Si$_2$C [I$\bar{4}$m2] by GFN1-xTB (tight binding) → average volume per atom 14 Å³/atom
Zn$_2$PdY$_3$ [P$\bar{3}$m1] by HSE12s → average volume per atom 23 Å³/atom